With r2SCAN meta-GGA, we obtain for ScTi₂ZnN (P4/mmm, No. 123) a Bader partial charge averaged over Sc sites of 1.49 e, a Bader partial charge averaged over Ti sites of 1.18 e, a Bader partial charge averaged over Zn sites of -1.76 e and a Bader partial charge averaged over N sites of -2.08 e.

With r2SCAN meta-GGA, we obtain for LaAuZnP2 (P3m1) a Bader partial charge averaged over La sites of 1.67 e, a Bader partial charge averaged over Au sites of -0.34 e, a Bader partial charge averaged over Zn sites of 0.67 e and a Bader partial charge averaged over P sites of -1.00 e.

With r2SCAN meta-GGA, we obtain for Ti₃Mn₅P₄ (Pm, No. 6) a Bader partial charge averaged over Ti sites of 1.39 e, a Bader partial charge averaged over Mn sites of 0.40 e and a Bader partial charge averaged over P sites of -1.54 e.

Calculations on Zr₃N₂ (Immm, No. 71) with r2SCAN meta-GGA yield a Bader partial charge averaged over Zr sites of 1.34 e and a Bader partial charge averaged over N sites of -2.02 e.